DFT results

hexagonal Re2C in P63/mmc
functional: DFT (r2SCAN)
mean atomic volume: 11.6 Å3/atom

hexagonal Nb2Sb3S4F in P-6m2
functional: vdW-DF-cx
magnetic moment per atom: 0.00 μB per atom